Computed values

RPBE predicts that the (1 0 0) SrCdSbF surface (space group P4/nmm) (6.6 Å film) has an electron affinity (EA) of 2.45 eV.